DFT results

the reaction H2* → 2 H* on Ru(0001) precovered with 5.9 CO per nm² (1.02 nm² cell) was studied in harmonic transition-state theory on rev-vdW-DF2 (remark: this method missed its lab check on clean surfaces' barriers), where its log10 kb (s⁻¹ per site, unit coverages) at 300 °C equals 7.0 and its log10(reaction probability per collision from the gas) at 300 °C, site blocking by the layer ignored equals 0.0.